Relaxed structures from a DFT study of interstitial Cr in Ga7AlAs8 (F-43m)

They can include metastable forms and reference structures, such as a clean host or a free molecule. Learned potentials proposed many of the starting structures, and made any amorphous part.

A periodic cell (Al4As32CrGa28, charge +4, atomic moments summing to 2 μB), relaxed in r2SCAN:
65
Lattice="0 11.3396 0 -11.3396 0 0 0 0 11.3396" pbc="T T T"
Ga -0.012 0.005 0.004
Ga -8.504 2.837 0.014
Ga -2.83 2.841 0.005
Ga -5.663 5.659 0.006
Ga -2.834 8.502 0.01
Al -5.602 0.072 0.052
Al -0.056 5.613 0.052
Ga -8.488 8.52 0.096
As -7.101 1.417 1.422
As -1.424 1.412 1.419
As -9.925 4.237 1.423
As -4.256 4.246 1.42
As -7.081 7.062 1.434
As -1.431 7.084 1.423
As -9.949 9.928 1.433
As -4.255 9.908 1.42
Ga -8.507 0.012 2.829
Ga -2.835 0.009 2.828
Ga -5.659 2.835 2.829
Ga -0.008 2.834 2.829
Ga -8.508 5.658 2.831
Ga -2.832 5.662 2.83
Ga -5.655 8.503 2.833
Ga -0.016 8.504 2.829
As -9.92 1.419 4.247
As -4.25 1.419 4.249
As -7.099 4.245 4.249
As -1.423 4.244 4.248
As -9.953 7.06 4.24
As -4.249 7.088 4.246
As -7.077 9.936 4.238
As -1.427 9.91 4.246
Al -0.058 0.061 5.601
Al -5.601 5.611 5.604
Ga -8.5 8.501 5.552
Ga -5.654 0.015 5.658
Ga -8.506 2.836 5.654
Ga -2.83 2.839 5.657
Ga -0.014 5.655 5.666
Ga -2.83 8.501 5.655
As -7.068 1.434 7.068
As -1.424 1.417 7.1
As -9.948 4.226 7.075
As -4.248 4.243 7.101
As -7.074 7.047 7.078
As -1.442 7.061 7.073
As -9.961 9.934 7.079
As -4.234 9.937 7.064
Ga -2.83 0.013 8.505
Ga -8.511 0.127 8.497
Ga -5.659 2.844 8.507
Ga -0.005 2.833 8.508
Ga -8.492 5.551 8.493
Ga -2.833 5.662 8.504
Cr -8.504 8.502 8.509
Ga -5.54 8.504 8.504
Ga -0.118 8.516 8.495
As -4.247 1.423 9.91
As -7.076 4.227 9.947
As -1.433 4.237 9.909
As -9.966 7.046 9.939
As -4.237 7.06 9.947
As -7.07 9.937 9.945
As -1.445 9.931 9.945
As -9.945 1.431 9.951

A periodic cell (Al4As32CrGa28, charge +4, atomic moments summing to 3.3 μB), relaxed in r2SCAN:
65
Lattice="0 11.3396 0 -11.3396 0 0 0 0 11.3396" pbc="T T T"
Ga -0.003 0.004 0.008
Ga -8.506 2.838 0.014
Ga -2.83 2.84 0.003
Ga -5.665 5.666 0.008
Ga -2.831 8.503 0.013
Al -5.604 0.065 0.058
Al -0.05 5.62 0.05
Ga -8.496 8.512 0.106
As -7.103 1.417 1.422
As -1.426 1.411 1.414
As -9.926 4.238 1.42
As -4.258 4.243 1.415
As -7.081 7.061 1.437
As -1.432 7.083 1.42
As -9.948 9.927 1.437
As -4.251 9.905 1.422
Ga -8.504 0.013 2.834
Ga -2.83 0.009 2.832
Ga -5.66 2.839 2.832
Ga -0.001 2.838 2.833
Ga -8.507 5.656 2.83
Ga -2.83 5.669 2.833
Ga -5.656 8.505 2.834
Ga -0.013 8.501 2.83
As -9.921 1.418 4.242
As -4.255 1.414 4.246
As -7.105 4.24 4.244
As -1.426 4.243 4.248
As -9.951 7.057 4.23
As -4.251 7.088 4.242
As -7.074 9.935 4.233
As -1.429 9.903 4.244
Ga -8.506 8.502 5.545
Al -0.055 0.061 5.601
Al -5.608 5.614 5.601
Ga -5.656 0.014 5.663
Ga -8.504 2.839 5.662
Ga -2.83 2.839 5.66
Ga -0.005 5.664 5.67
Ga -2.83 8.504 5.663
As -7.075 1.427 7.066
As -1.427 1.414 7.097
As -9.947 4.225 7.072
As -4.255 4.241 7.097
As -7.074 7.043 7.067
As -1.444 7.062 7.072
As -9.966 9.934 7.067
As -4.242 9.934 7.065
Ga -2.829 0.011 8.509
Ga -8.503 0.115 8.506
Ga -5.658 2.839 8.509
Ga -0.009 2.839 8.508
Ga -8.5 5.573 8.5
Ga -2.83 5.66 8.508
Cr -8.483 8.526 8.484
Ga -5.554 8.506 8.506
Ga -0.096 8.509 8.501
As -9.948 1.428 9.94
As -4.251 1.418 9.911
As -7.084 4.225 9.938
As -1.43 4.239 9.915
As -4.242 7.06 9.94
As -1.444 9.925 9.938
As -9.955 7.054 9.951
As -7.07 9.938 9.967

A periodic cell (Al4As32CrGa28, charge +2, atomic moments summing to 3.4 μB), relaxed in r2SCAN:
65
Lattice="0 11.3396 0 -11.3396 0 0 0 0 11.3396" pbc="T T T"
As -1.347 7.156 1.348
As -7.147 1.355 1.362
As -1.398 1.414 1.408
As -4.248 4.248 1.4
As -9.913 4.252 1.415
As -7.097 7.085 1.404
As -9.912 9.926 1.407
As -4.252 9.912 1.437
Ga -5.797 2.768 2.71
Ga -2.693 5.745 2.706
Ga -2.812 0.009 2.81
Ga -11.302 2.807 2.815
Ga -8.513 5.689 2.82
Ga -11.314 8.539 2.84
Ga -5.679 8.47 2.819
Ga -8.511 11.311 2.852
As -4.253 1.474 4.244
Cr -4.25 4.256 4.231
As -1.372 4.257 4.238
As -9.926 1.39 4.263
As -7.11 4.252 4.264
As -4.272 7.003 4.274
As -9.916 7.102 4.252
As -7.058 9.915 4.254
As -1.442 9.913 4.254
Ga -5.677 0.019 5.683
Ga -8.52 2.805 5.685
Ga -11.313 5.691 5.684
Ga -8.515 8.536 5.668
Ga -2.818 8.471 5.685
Al -11.337 11.304 5.667
Ga -2.697 2.774 5.762
Al -5.812 5.737 5.791
As -7.097 1.409 7.098
As -1.368 1.364 7.14
As -9.917 4.251 7.09
As -4.265 4.257 7.074
As -1.398 7.084 7.097
As -9.924 9.925 7.094
As -4.252 9.915 7.069
As -7.154 7.148 7.155
Ga -11.321 2.844 8.52
Ga -5.676 2.809 8.509
Ga -8.522 5.662 8.531
Ga -2.82 5.686 8.503
Ga -11.324 8.505 8.508
Ga -5.668 8.531 8.52
Ga -8.508 11.333 8.51
Ga -2.845 11.316 8.514
As -9.919 1.417 9.919
As -4.258 1.399 9.928
As -7.074 4.251 9.919
As -1.426 4.25 9.917
As -9.928 7.083 9.931
As -4.25 7.095 9.918
As -7.093 9.924 9.926
As -1.401 9.928 9.914
Ga -11.327 0.001 11.332
Ga -8.515 2.845 11.314
Ga -2.812 2.805 11.322
Al -11.321 5.647 11.319
Ga -5.681 5.692 11.327
Ga -8.507 8.504 11.328
Ga -2.835 8.536 11.313
Al -5.664 11.305 11.334

A periodic cell (Al4As32CrGa28, atomic moments summing to 3.3 μB), relaxed in r2SCAN with forces of up to 0.25 eV/Å left:
65
Lattice="0 11.3396 0 -11.3396 0 0 0 0 11.3396" pbc="T T T"
Ga -2.829 2.828 0
Ga -5.661 5.659 0
Al -5.615 0.061 0.074
Al -0.059 5.619 0.054
Ga -8.48 8.492 0.06
As -7.093 1.433 1.435
As -1.413 1.411 1.408
As -9.922 4.242 1.414
As -4.245 4.247 1.414
As -7.066 7.068 1.425
As -1.431 7.09 1.428
As -9.918 9.926 1.414
As -4.242 9.916 1.422
Ga -8.512 0.001 2.836
Ga -5.666 2.846 2.845
Ga -0.005 2.825 2.826
Ga -8.503 5.651 2.827
Ga -2.848 5.664 2.842
Ga -5.662 8.495 2.833
Ga 0 8.506 2.827
Ga -2.832 11.331 2.831
As -9.929 1.42 4.242
As -4.249 1.416 4.243
As -1.419 4.247 4.24
As -9.931 7.066 4.224
As -7.071 9.932 4.228
As -1.422 9.916 4.24
As -7.093 4.252 4.26
As -4.261 7.084 4.257
Al -0.072 0.056 5.617
Ga -8.515 8.504 5.591
Ga -5.667 0.001 5.661
Ga -8.509 2.817 5.665
Ga -2.848 2.843 5.661
Al -5.662 5.651 5.658
Ga -0.004 5.659 5.655
Ga -2.836 8.495 5.658
As -9.995 9.954 6.965
As -7.08 1.412 7.076
As -1.437 1.433 7.089
As -9.932 4.235 7.063
As -4.264 4.249 7.088
As -7.089 7.082 7.086
As -1.429 7.066 7.063
As -4.232 9.934 7.065
Ga -8.499 0.014 8.499
Ga -2.839 0.001 8.507
Ga -5.67 2.815 8.506
Ga 0.001 2.829 8.502
Ga -8.516 5.592 8.511
Ga -2.834 5.65 8.499
Ga -5.591 8.505 8.51
Ga -0.066 8.484 8.484
Cr -8.625 8.662 8.641
As -9.916 1.414 9.913
As -4.244 1.42 9.925
As -7.069 4.234 9.927
As -1.418 4.242 9.915
As -4.229 7.066 9.928
As -1.419 9.925 9.915
As -9.966 6.998 9.961
As -6.954 9.964 9.992
Ga -8.507 2.83 11.337
Ga -2.832 8.505 11.338
Ga -11.335 11.338 11.331

A periodic cell (Al4As32CrGa28, charge +1, atomic moments summing to 4 μB), relaxed in r2SCAN with forces of up to 0.10 eV/Å left:
65
Lattice="0 11.3396 0 -11.3396 0 0 0 0 11.3396" pbc="T T T"
As -7.135 1.361 1.37
As -1.409 1.413 1.413
As -9.915 4.25 1.417
As -4.244 4.257 1.387
As -7.089 7.092 1.412
As -1.358 7.14 1.361
As -9.918 9.923 1.414
As -4.249 9.918 1.418
Ga -5.75 2.747 2.727
Ga -2.742 5.768 2.739
Ga -11.323 2.82 2.822
Ga -8.503 5.679 2.824
Ga -11.318 8.521 2.844
Ga -5.675 8.505 2.826
Ga -2.818 11.33 2.82
Ga -8.52 11.325 2.853
As -4.251 1.396 4.247
Cr -4.242 4.231 4.222
As -1.393 4.26 4.242
As -9.927 1.409 4.261
As -7.089 4.25 4.252
As -9.917 7.087 4.253
As -4.259 7.084 4.262
As -7.086 9.918 4.254
As -1.415 9.918 4.252
Ga -8.507 2.822 5.677
Ga -2.734 2.75 5.743
Ga -11.328 5.682 5.682
Ga -8.517 8.518 5.667
Ga -2.824 8.506 5.678
Al -11.328 11.315 5.666
Ga -5.679 11.331 5.681
Al -5.758 5.745 5.754
As -7.088 1.412 7.091
As -1.374 1.367 7.132
As -9.918 4.251 7.089
As -4.253 4.254 7.082
As -7.134 7.13 7.137
As -1.41 7.091 7.091
As -9.92 9.922 7.092
As -4.252 9.919 7.089
Ga -11.323 2.841 8.516
Ga -5.673 2.824 8.506
Ga -8.521 5.665 8.523
Ga -2.823 5.677 8.503
Ga -11.332 8.505 8.507
Ga -5.664 8.518 8.519
Ga -8.504 11.338 8.506
Ga -2.849 11.326 8.521
As -9.921 1.415 9.923
As -4.259 1.409 9.928
As -1.414 4.25 9.917
As -7.086 4.251 9.919
As -9.928 7.086 9.931
As -4.25 7.086 9.918
As -7.09 9.922 9.922
As -1.411 9.924 9.92
Ga -8.515 2.842 11.324
Ga -2.818 2.818 11.324
Al -11.324 5.649 11.326
Ga -5.681 5.684 11.328
Ga -8.504 8.505 11.334
Ga -2.842 8.521 11.32
Ga -11.335 11.338 11.337
Al -5.662 11.314 11.328

A periodic cell (Al4As32CrGa28, charge +3, atomic moments summing to 2.7 μB), relaxed in r2SCAN:
65
Lattice="0 11.3396 0 -11.3396 0 0 0 0 11.3396" pbc="T T T"
Ga -8.499 2.831 0.004
Ga -2.834 8.506 0.004
Al -5.682 11.324 0.008
As -7.105 1.398 1.411
As -1.399 1.369 1.403
As -9.909 4.266 1.398
As -4.298 4.267 1.403
As -7.097 7.092 1.43
As -1.4 7.096 1.4
As -9.915 9.909 1.432
As -4.269 9.9 1.409
Ga -11.211 2.83 2.841
Ga -5.76 2.833 2.834
Cr -2.767 2.9 2.788
Ga -8.499 5.662 2.833
Ga -2.835 5.793 2.842
Ga -5.673 8.506 2.837
Ga -0.005 8.506 2.834
Ga -2.834 11.245 2.832
Ga -8.5 11.333 2.838
As -9.905 7.099 4.231
As -7.094 9.912 4.248
As -9.911 1.384 4.281
As -4.268 1.397 4.272
As -7.106 4.256 4.266
As -1.392 4.273 4.309
As -4.282 7.095 4.281
As -1.412 9.9 4.266
Ga -8.499 2.828 5.671
Al -5.682 5.657 5.68
Ga -11.237 5.768 5.749
Ga -8.499 8.508 5.679
Ga -2.838 8.505 5.672
Ga -5.72 11.286 5.721
Al -0.009 11.322 5.68
Ga -2.831 2.836 5.766
As -7.095 1.417 7.095
As -1.409 1.397 7.104
As -9.912 4.232 7.098
As -4.27 4.257 7.105
As -7.086 7.085 7.083
As -1.433 7.093 7.1
As -9.919 9.921 7.085
As -4.249 9.911 7.094
Ga -5.671 2.827 8.5
Ga -0.007 2.833 8.499
Ga -8.5 5.694 8.499
Ga -2.835 5.661 8.5
Ga -11.312 8.508 8.5
Ga -5.68 8.506 8.498
Ga -8.499 11.326 8.5
Ga -2.838 11.334 8.498
As -9.907 1.436 9.905
As -4.28 1.385 9.912
As -7.098 4.233 9.911
As -1.401 4.266 9.911
As -9.926 7.08 9.924
As -4.233 7.099 9.906
As -7.084 9.92 9.919
As -1.433 9.909 9.913
Ga -2.839 2.828 11.217
Ga -5.743 5.761 11.242
Ga -11.243 11.265 11.242
Al -11.335 5.671 11.334
Ga -8.501 8.506 11.312

A periodic cell (Al4As32CrGa28, charge +2, atomic moments summing to 3.3 μB), relaxed in r2SCAN:
65
Lattice="0 11.3396 0 -11.3396 0 0 0 0 11.3396" pbc="T T T"
Al -5.651 0 0.018
Al -11.323 5.669 0.018
Ga -2.819 8.505 0.006
As -7.057 1.439 1.414
As -1.46 1.465 1.399
As -9.886 4.261 1.412
As -4.232 4.257 1.433
As -7.065 7.086 1.433
As -1.411 7.081 1.415
As -9.855 9.865 1.396
As -4.244 9.912 1.417
Cr -11.283 0.035 2.788
Ga -2.892 0 2.847
Ga -5.648 2.839 2.842
Ga -11.333 2.918 2.83
Ga -8.49 5.674 2.84
Ga -2.817 5.676 2.842
Ga -11.326 8.436 2.846
Ga -5.649 8.506 2.842
Ga -8.401 11.33 2.825
As -7.052 4.274 4.243
As -9.893 1.437 4.334
As -4.247 1.431 4.276
As -1.413 4.267 4.28
As -9.894 7.08 4.275
As -4.251 7.074 4.255
As -7.057 9.915 4.28
As -1.432 9.898 4.306
Ga -5.649 0.004 5.681
Ga -2.823 2.84 5.685
Ga -8.419 2.902 5.715
Ga -11.321 5.673 5.679
Al -5.652 5.67 5.691
Ga -2.874 8.442 5.728
Ga -8.484 8.503 5.684
Al -11.338 11.327 5.76
As -7.062 1.417 7.097
As -1.414 1.432 7.11
As -9.907 4.263 7.096
As -4.234 4.257 7.097
As -7.066 7.093 7.094
As -1.39 7.082 7.104
As -9.892 9.912 7.109
As -4.237 9.93 7.099
Ga -8.485 0.004 8.5
Ga -2.822 0.007 8.507
Ga -11.323 2.841 8.5
Ga -5.655 2.847 8.502
Ga -8.473 5.671 8.501
Ga -2.824 5.676 8.505
Ga -11.317 8.505 8.508
Ga -5.645 8.501 8.503
As -9.886 1.441 9.915
As -4.26 1.402 9.915
As -7.062 4.263 9.929
As -1.381 4.273 9.913
As -9.92 7.067 9.919
As -4.231 7.093 9.929
As -7.048 9.947 9.909
As -1.409 9.917 9.923
Ga -2.889 2.907 11.233
Ga -8.4 8.43 11.229
Ga -11.303 0.002 11.254
Ga -8.472 2.847 11.338
Ga -5.642 5.675 11.334

A periodic cell (Al4As32CrGa28, charge +1, atomic moments summing to 3.9 μB), relaxed in r2SCAN:
65
Lattice="0 11.3396 0 -11.3396 0 0 0 0 11.3396" pbc="T T T"
Ga -5.657 5.666 0.002
Ga -8.489 8.504 -0.001
As -7.075 1.427 1.424
As -1.386 1.43 1.411
As -9.894 4.246 1.423
As -4.242 4.245 1.414
As -1.343 7.039 1.368
As -7.077 7.081 1.414
As -9.894 9.937 1.411
As -4.281 9.979 1.365
Ga -8.485 0.008 2.838
Ga -2.816 0.068 2.84
Ga -11.313 2.838 2.838
Ga -5.657 2.838 2.838
Ga -2.813 5.619 2.839
Ga -8.486 5.668 2.836
Ga -11.256 8.508 2.844
Ga -5.698 8.507 2.837
Cr -2.792 8.53 2.829
As -9.899 1.424 4.254
As -4.249 1.427 4.269
As -7.079 4.247 4.253
As -1.39 4.242 4.266
As -4.277 7.04 4.313
As -9.894 7.074 4.271
As -7.075 9.931 4.263
As -1.341 9.979 4.316
Ga -5.658 0.003 5.678
Al -11.265 0.055 5.731
Ga -8.489 2.836 5.676
Ga -2.819 2.837 5.677
Al -5.703 5.618 5.724
Ga -11.321 5.666 5.678
Ga -8.484 8.506 5.676
Ga -2.814 8.508 5.736
As -7.07 1.42 7.091
As -1.402 1.429 7.097
As -4.23 4.248 7.098
As -9.904 4.254 7.093
As -7.075 7.092 7.097
As -1.391 7.077 7.105
As -9.892 9.92 7.1
As -4.247 9.93 7.103
Ga -8.485 0.006 8.509
Ga -2.817 0.008 8.505
Ga -11.318 2.838 8.508
Ga -5.652 2.835 8.507
Ga -8.486 5.67 8.507
Ga -2.817 5.665 8.511
Ga -11.315 8.507 8.507
Ga -5.66 8.506 8.511
As -9.903 1.421 9.925
As -4.232 1.422 9.92
As -1.402 4.247 9.921
As -7.068 4.254 9.922
As -9.9 7.09 9.92
As -4.247 7.077 9.919
As -7.079 9.92 9.921
As -1.388 9.936 9.913
Ga -11.316 0.006 11.338
Al -5.704 0.052 11.292
Ga -8.483 2.837 11.338
Ga -2.818 2.835 11.338
Al -11.269 5.619 11.294
Ga -2.814 8.505 11.278

A periodic cell (Al4As32CrGa28, charge +2, atomic moments summing to 3.3 μB), relaxed in r2SCAN with forces of up to 0.14 eV/Å left:
65
Lattice="0 11.3396 0 -11.3396 0 0 0 0 11.3396" pbc="T T T"
Ga -5.66 5.665 0.001
As -7.083 1.43 1.428
As -1.378 1.437 1.394
As -9.894 4.243 1.427
As -4.253 4.233 1.408
As -1.375 7.04 1.393
As -7.088 7.072 1.408
As -9.883 9.941 1.397
As -4.28 9.949 1.387
Ga -8.483 0.009 2.841
Ga -2.789 0.11 2.846
Ga -11.312 2.84 2.839
Ga -5.665 2.84 2.839
Ga -2.822 5.586 2.838
Ga -8.482 5.658 2.838
Ga -11.211 8.527 2.848
Ga -5.732 8.501 2.838
Cr -2.778 8.553 2.834
As -9.9 1.422 4.248
As -4.254 1.426 4.266
As -7.074 4.248 4.257
As -1.39 4.236 4.268
As -4.272 7.044 4.281
As -9.892 7.064 4.268
As -7.086 9.93 4.267
As -1.346 9.966 4.304
Ga -5.659 0 5.677
Ga -8.485 2.837 5.677
Ga -2.82 2.839 5.679
Al -5.698 5.623 5.726
Ga -11.323 5.665 5.679
Ga -8.485 8.503 5.68
Ga -2.811 8.512 5.749
Al -11.249 0.079 5.751
As -7.068 1.418 7.089
As -1.415 1.428 7.103
As -4.231 4.243 7.099
As -9.903 4.253 7.088
As -7.079 7.09 7.098
As -1.392 7.074 7.103
As -9.897 9.91 7.101
As -4.25 9.931 7.102
Ga -8.475 0.009 8.508
Ga -2.82 0.003 8.51
Ga -11.311 2.845 8.509
Ga -5.655 2.837 8.51
Ga -8.488 5.669 8.509
Ga -2.818 5.663 8.508
Ga -11.319 8.503 8.511
Ga -5.659 8.505 8.507
As -9.901 1.418 9.917
As -4.231 1.42 9.919
As -7.073 4.251 9.922
As -1.403 4.254 9.923
As -9.903 7.09 9.92
As -4.254 7.068 9.91
As -7.065 9.918 9.925
As -1.385 9.936 9.914
Ga -11.311 0.007 11.331
Al -5.701 0.069 11.304
Ga -8.487 2.839 11.335
Ga -2.821 2.841 11.33
Al -11.261 5.624 11.305
Ga -8.482 8.503 11.33
Ga -2.819 8.508 11.258

A periodic cell (Al4As32CrGa28, charge +3, atomic moments summing to 2.7 μB), relaxed in r2SCAN:
65
Lattice="0 11.3396 0 -11.3396 0 0 0 0 11.3396" pbc="T T T"
Ga -5.659 5.667 0.005
As -7.075 1.42 1.433
As -1.379 1.433 1.399
As -9.901 4.247 1.434
As -4.256 4.232 1.411
As -1.378 7.048 1.409
As -7.09 7.071 1.413
As -9.886 9.942 1.402
As -4.268 9.942 1.406
Ga -8.484 0.009 2.84
Ga -2.809 0.128 2.844
Ga -11.316 2.838 2.839
Ga -5.667 2.841 2.841
Ga -2.814 5.573 2.832
Ga -8.482 5.658 2.84
Ga -11.192 8.509 2.844
Ga -5.745 8.51 2.834
Cr -2.773 8.548 2.815
As -9.898 1.426 4.246
As -4.259 1.436 4.279
As -7.075 4.249 4.256
As -1.391 4.232 4.273
As -9.885 7.063 4.281
As -4.253 7.067 4.283
As -7.09 9.931 4.272
As -1.373 9.945 4.308
Ga -5.66 -0.001 5.677
Al -11.248 0.075 5.736
Ga -8.484 2.838 5.675
Ga -2.82 2.841 5.686
Al -5.696 5.625 5.721
Ga -11.325 5.666 5.678
Ga -8.482 8.504 5.686
Ga -2.81 8.515 5.779
As -7.069 1.418 7.09
As -1.412 1.424 7.1
As -4.233 4.246 7.098
As -9.903 4.255 7.088
As -7.076 7.088 7.096
As -1.39 7.069 7.114
As -9.9 9.91 7.098
As -4.257 9.935 7.113
Ga -8.481 0.014 8.503
Ga -2.819 0.008 8.506
Ga -11.304 2.842 8.503
Ga -5.656 2.839 8.506
Ga -8.485 5.668 8.506
Ga -2.82 5.657 8.505
Ga -11.315 8.505 8.507
Ga -5.667 8.504 8.504
As -9.9 1.42 9.924
As -4.226 1.425 9.918
As -1.411 4.246 9.921
As -7.07 4.254 9.927
As -9.898 7.097 9.919
As -4.258 7.066 9.909
As -7.075 9.912 9.923
As -1.38 9.943 9.913
Ga -2.812 8.502 11.221
Ga -11.309 0.01 11.335
Al -5.703 0.068 11.276
Ga -8.481 2.84 11.331
Ga -2.82 2.84 11.336
Al -11.253 5.616 11.275
Ga -8.483 8.504 11.335

A periodic cell (Al4As32CrGa28, charge +3, atomic moments summing to 2.7 μB), relaxed in r2SCAN:
65
Lattice="0 11.3396 0 -11.3396 0 0 0 0 11.3396" pbc="T T T"
Ga -2.836 2.863 0.029
Ga -5.646 5.676 0.034
Al -0.026 5.688 0.016
Ga -8.524 8.508 0.03
Ga -2.816 8.491 0.014
Ga -0.003 11.324 0.038
Ga -8.622 2.954 0.125
Al -5.566 11.218 0.135
As -7.085 1.413 1.39
As -1.424 1.418 1.432
As -4.239 4.27 1.435
As -7.09 7.09 1.433
As -1.418 7.091 1.433
As -9.938 9.908 1.442
As -9.992 4.308 1.503
As -4.194 9.855 1.505
Ga -5.644 2.864 2.836
Ga -2.83 5.689 2.846
Ga -8.525 11.325 2.839
Ga -0.02 2.825 2.882
Ga -8.503 5.697 2.872
Ga -5.668 8.481 2.883
Ga -0.011 8.499 2.852
Ga -2.808 11.337 2.874
As -9.919 1.407 4.274
As -4.26 1.421 4.259
As -7.085 4.248 4.257
As -1.417 4.273 4.259
As -9.93 7.094 4.265
As -4.242 7.082 4.274
As -7.092 9.931 4.267
As -1.41 9.917 4.269
Ga -2.803 2.836 5.646
Al -0.026 0.004 5.67
Ga -8.526 2.87 5.668
Al -5.685 5.7 5.657
Ga -0.003 5.683 5.672
Ga -8.502 8.49 5.662
Ga -2.825 8.504 5.667
Ga -5.642 11.326 5.675
As -4.167 4.342 7.027
As -9.988 9.86 7.049
As -7.1 1.414 7.123
As -1.423 1.424 7.107
As -9.932 4.269 7.082
As -7.086 7.097 7.108
As -1.406 7.102 7.088
As -4.242 9.916 7.08
Ga -5.526 2.962 8.375
Ga -8.623 11.231 8.415
Ga -0.003 2.87 8.485
Ga -8.527 5.68 8.484
Ga -2.793 5.721 8.533
Ga -5.644 8.516 8.491
Ga -0.017 8.487 8.542
Ga -2.839 11.323 8.486
As -9.905 1.423 9.941
Cr -7.059 1.453 9.904
As -7.096 4.227 9.937
As -1.418 4.247 9.935
As -9.919 7.078 9.947
As -4.265 7.095 9.939
As -1.426 9.933 9.942
As -7.085 9.961 9.944
As -4.295 1.399 9.953

A periodic cell (Al4As32CrGa28, charge +3, atomic moments summing to 2.7 μB), relaxed in r2SCAN with forces of up to 0.16 eV/Å left:
65
Lattice="0 11.3396 0 -11.3396 0 0 0 0 11.3396" pbc="T T T"
Ga -5.677 5.636 0.003
As -7.067 1.4 1.404
As -1.401 1.395 1.404
As -4.229 4.237 1.406
As -9.91 4.254 1.402
As -7.076 7.091 1.403
As -1.407 7.118 1.414
As -9.921 9.91 1.407
As -4.197 9.914 1.408
Cr -1.382 9.934 1.392
Ga -8.49 0.033 2.846
Ga -11.278 2.832 2.844
Ga -5.677 2.85 2.817
Ga -8.457 5.642 2.818
Ga -2.844 5.67 2.845
Ga -5.643 8.478 2.838
Ga -2.921 0.127 2.931
Ga -11.193 8.391 2.939
As -7.072 4.242 4.246
As -1.405 4.239 4.229
As -7.076 9.908 4.227
As -1.405 9.909 4.21
As -9.9 1.416 4.261
As -4.308 1.465 4.31
As -9.847 7.006 4.313
As -4.262 7.059 4.263
Al -11.309 0.008 5.654
Ga -8.482 2.834 5.658
Ga -2.816 2.853 5.677
Al -5.668 5.643 5.673
Ga 0.001 5.633 5.68
Ga -8.461 8.502 5.679
Ga -2.841 8.476 5.65
Ga -5.676 11.308 5.678
As -7.06 1.423 7.063
As -1.404 1.402 7.069
As -9.892 4.249 7.071
As -4.239 4.243 7.078
As -7.071 7.073 7.072
As -1.4 7.089 7.077
As -9.912 9.916 7.069
As -4.228 9.909 7.081
Ga -8.446 11.323 8.449
Ga -2.843 0.033 8.491
Ga -5.655 2.836 8.485
Ga -11.335 2.86 8.454
Ga -2.812 5.645 8.466
Ga -8.48 5.666 8.482
Ga -11.28 8.478 8.491
Ga -5.679 8.501 8.465
As -9.824 1.486 9.828
As -4.258 1.416 9.901
As -7.067 4.251 9.896
As -1.399 4.251 9.912
As -4.308 7.011 9.853
As -9.9 7.058 9.901
As -7.066 9.917 9.915
As -1.402 9.915 9.923
Ga -11.189 0.118 11.192
Ga -2.926 8.39 11.198
Al -5.649 0.007 11.312
Ga -2.842 2.831 11.28
Ga -8.45 2.862 11.338
Al -11.31 5.67 11.312
Ga -8.489 8.475 11.28

A periodic cell (Al4As32CrGa28, charge +2, atomic moments summing to 3.3 μB), relaxed in r2SCAN with forces of up to 0.19 eV/Å left:
65
Lattice="0 11.3396 0 -11.3396 0 0 0 0 11.3396" pbc="T T T"
As -1.403 1.336 1.347
As -7.117 1.42 1.394
As -9.922 4.289 1.382
As -4.36 4.304 1.358
As -7.1 7.112 1.407
As -1.415 7.116 1.393
As -9.907 9.922 1.419
As -4.282 9.925 1.387
Cr -2.723 2.983 2.663
Ga -8.511 0.02 2.83
Ga -11.251 2.84 2.796
Ga -5.769 2.844 2.828
Ga -8.507 5.688 2.818
Ga -2.834 5.788 2.848
Ga -5.682 8.526 2.819
Ga -0.014 8.529 2.823
Ga -2.858 11.272 2.824
As -4.279 1.426 4.243
As -9.914 7.125 4.22
As -7.098 9.941 4.234
As -9.941 1.421 4.257
As -7.114 4.282 4.251
As -1.411 4.304 4.322
As -4.3 7.112 4.256
As -1.425 9.926 4.253
Al -0.022 0.008 5.664
Ga -8.506 2.845 5.652
Ga -2.863 2.843 5.739
Al -5.7 5.686 5.671
Ga -11.239 5.752 5.719
Ga -8.506 8.535 5.662
Ga -2.846 8.515 5.653
Ga -5.705 11.327 5.682
As -7.094 1.439 7.071
As -1.421 1.422 7.087
As -9.906 4.255 7.084
As -4.282 4.283 7.085
As -7.1 7.115 7.077
As -1.432 7.102 7.07
As -9.934 9.942 7.069
As -4.255 9.936 7.068
Ga -8.502 0.007 8.472
Ga -2.846 0.015 8.487
Ga -5.681 2.852 8.485
Ga -0.008 2.851 8.48
Ga -8.51 5.705 8.494
Ga -2.844 5.683 8.482
Ga -11.334 8.519 8.483
Ga -5.678 8.53 8.482
As -4.297 1.409 9.894
As -9.91 1.451 9.882
As -7.108 4.263 9.893
As -1.412 4.28 9.889
As -9.94 7.104 9.91
As -4.241 7.126 9.888
As -7.098 9.936 9.899
As -1.433 9.936 9.898
Ga -2.822 2.812 11.204
Ga -5.737 5.766 11.235
Ga -11.227 11.273 11.233
Al -5.7 0.004 11.328
Ga -8.506 2.852 11.324
Al -0.015 5.692 11.319
Ga -8.505 8.515 11.307
Ga -2.839 8.529 11.33
